Computed values

monoclinic HfO2 (P21/c), Li on Hf's site, net spin 0 μB at charge -1 and 1 μB at charge -2, in a metastable form at charge -2 by HISS (remark: one charge is never the lowest (negative U); this method missed its lab check) => (−1/−2) charge transition level above the VBM 2.59 eV, (−1/−2) charge transition level below the CBM 3.98 eV
4H-silicon carbide, complex of a phosphorus-for-carbon substitution and a silicon monovacancy, on the hexagonal site of C and the quasi-cubic site of Si, net spin 1 μB at charge -2 and 0 μB at charge -3, in a metastable form at charge -3 by HSE06 (remark: the same atoms are lower as another defect) => (−2/−3) charge transition level above the VBM 2.82 eV, (−2/−3) charge transition level below the CBM 0.33 eV